We ran r²SCAN+rVV10 on Br₃CdRb (space group Pnma) and found that its bulk modulus B0 is 22 GPa. We ran r²SCAN+rVV10 on beta-I₂Zr and found that its bulk modulus B0 is 27 GPa.